[r2SCAN] Hf2InN (space group R-3m): formation energy from the elements = -1.09 eV atom⁻¹
[r2SCAN] Cs2Ag2SeTe (space group P4mm): formation energy from the elements = -0.76 eV atom⁻¹
[vdW-DF] m-ZrO2 (remark: doubtful: it includes the strain energy of another functional's geometry): formation energy from the elements = -3.64 eV atom⁻¹; vs expt.: formation enthalpy = -258.2 kcal/mol (baddeleyite)
[AM05] K2GeAs2 (space group Ibam) (remark: doubtful: it includes the strain energy of another functional's geometry): formation energy from the elements = -0.43 eV atom⁻¹
[LDA] Nb3Mo3Al2 (space group Pmm2) (remark: doubtful: it includes the strain energy of another functional's geometry): formation energy from the elements = -0.21 eV atom⁻¹
[vdW-DF3-opt2] Sn2HfS2Se4 (space group P3m1): formation energy from the elements = -0.76 eV atom⁻¹
[MACE-MPA-0 (machine-learned potential)] MgCdZn (space group Imma): formation energy from the elements = -0.03 eV atom⁻¹
[MACE-MPA-0 (machine-learned potential)] chalcopyrite AgAlSe2: formation energy from the elements = -0.63 eV atom⁻¹
[HSE06] Hg3PI3 (space group Pm): formation energy from the elements = -0.34 eV atom⁻¹
[HSE06] SrMgCu2 (space group R-3m): formation energy from the elements = -0.08 eV atom⁻¹
[PBEsol] beta-BaZrF6: formation energy from the elements = -3.87 eV atom⁻¹
[RPA@r²SCAN] Ta2VPt (space group P4/mmm): formation energy from the elements = -0.32 eV atom⁻¹
[MS2] ordered Cd0.5Hg0.5S (space group P3m1) (remark: doubtful: it includes the strain energy of another functional's geometry): formation energy from the elements = -0.36 eV atom⁻¹
[SOGGA11] Be2SnGeP4 (space group I-4): formation energy from the elements = -0.34 eV atom⁻¹
[r2SCAN] Ge2Nb4GaSiSb4 (space group I-42m): formation energy from the elements = -0.40 eV atom⁻¹
[PBEsol] AgCuGa2O4 (space group P-6m2): formation energy from the elements = -1.34 eV atom⁻¹
[HSE06] Sr2CoAuP (space group P4/mmm): formation energy from the elements = -0.36 eV atom⁻¹
[PBEsol] ordered Sc0.8Ga0.2N (space group R-3m): formation energy from the elements = -1.67 eV atom⁻¹
[PBEsol] BaLaAuS3 (space group Cmcm): formation energy from the elements = -1.70 eV atom⁻¹
[PBEsol] BaSrPd2Ga2Sn4 (space group Amm2): formation energy from the elements = -0.66 eV atom⁻¹
[MACE-MPA-0 (machine-learned potential)] PbSiO4 (space group P2221): formation energy from the elements = -1.79 eV atom⁻¹
[AM05] ZrTi2CuIn2 (space group I4/mmm) (remark: doubtful: it includes the strain energy of another functional's geometry): formation energy from the elements = -0.19 eV atom⁻¹
[mBEEF] NiCoSi2 (space group P21) (remark: doubtful: it includes the strain energy of another functional's geometry): formation energy from the elements = -0.48 eV atom⁻¹
[LDA] ordered Sc0.5Al0.5N (space group P2/m): formation energy from the elements = -1.87 eV atom⁻¹
[PET-MAD-S 1.6 (machine-learned potential)] AgCuIn2Te4 (space group I-4): formation energy from the elements = -0.37 eV atom⁻¹
[PBEsol] ZnAlBS4 (space group I-4): formation energy from the elements = -0.78 eV atom⁻¹
[LDA] ZrPt2S2Se4 (space group P3m1): formation energy from the elements = -0.80 eV atom⁻¹
[HSE06] LaRh2B2C (space group I4/mmm): formation energy from the elements = -0.72 eV atom⁻¹
[SevenNet-l3i5 (machine-learned potential)] BaMgSe2 (space group Cmcm): formation energy from the elements = -1.62 eV atom⁻¹
[AM05] ordered In0.4Ga0.6Sb (space group I-4m2): formation energy from the elements = -0.10 eV atom⁻¹
[BEEF-vdW] La6Sn2ON (space group Fm-3m): formation energy from the elements = -1.29 eV atom⁻¹
[PET-OMat-S (machine-learned potential)] Ba4Mg2AgAuSn4 (space group Imm2): formation energy from the elements = -0.55 eV atom⁻¹